First-principles data

When cubic zirconium nitride (100) grown on defect chalcopyrite zinc aluminum telluride (100) is calculated with r2SCAN+rVV10, the d_min (film–substrate) is 2.88 Å and the interface dipole is -2.82 eV.
We ran r2SCAN+rVV10 on cubic LaPb₃(110) grown on hexagonal aluminum nitride (112̄0) and found that its d_min (film–substrate) is 2.50 Å and its interface dipole is -0.452 eV.
When α-Al(111) grown on rhombohedral CaMgC₂O₆(101̄1) is calculated with r2SCAN+rVV10, the d_min (film–substrate) is 1.96 Å and the interface dipole is 1.44 eV.
We ran r2SCAN+rVV10 on R-3m PdCoO2(01-12) on F-43m AlP(110) and found that its d_min (film–substrate) is 1.81 Å and its interface dipole is -0.00794 eV.